Calculated properties

YC3O6H3 (R3m), neutral H vacancy, 26-atom cell, from the pure elements / DFT-r2SCAN / formation energy 1.96 eV
Rb5AgSb2 (R-3m), neutral Rb vacancy (next to 8 Rb and 6 Sb), 32-atom host supercell, chemical potentials taken from the elemental phases / DFT-PBEsol / formation energy 0.77 eV
HfPt9Sn2 (P4/mmm), neutral Pt vacancy (site 2 of 4), 24-atom cell, from the pure elements / DFT-PBEsol / formation energy 0.68 eV
melilite-type Be2Y2SiO7, neutral Y interstitial, 48-atom host supercell, chemical potentials taken from the elemental phases / DFT-PBEsol / formation energy 7.35 eV
Y4Ir4Ga (C2/m), neutral Y vacancy (7-fold site), 27-atom host supercell, chemical potentials taken from the elemental phases / PET-OMAD-S (machine-learned potential) / formation energy 3.83 eV
TaWMo5 (I4mm), neutral Mo-on-Ta antisite, 35-atom cell, from the pure elements / r2SCAN+SOC (remark: doubtful: it includes the strain energy of another functional's geometry) / formation energy 0.65 eV
LiNb2O4 (Pnnm), neutral Li vacancy, 28-atom host supercell, chemical potentials taken from the elemental phases / DFT-r2SCAN (remark: doubtful: it includes the strain energy of another functional's geometry) / formation energy 3.55 eV
TiTaAl2 (P4/mmm), neutral Ta vacancy, 32-atom cell, from the pure elements / r2SCAN+D3(BJ) / formation energy 1.69 eV